Calculated properties

Si (silicon), lithium–gold defect pair (Li_{i}–Au_{Si}), charge -1, Cs but nearly C3v symmetry, atom: the defect's Li, with 1 Au and 9 Si as neighbours | HSE06 at r2SCAN's lattice | largest wavenumber from the one-atom partial Hessian (rest of the 64-site supercell frozen, one k-point): 458 1/cm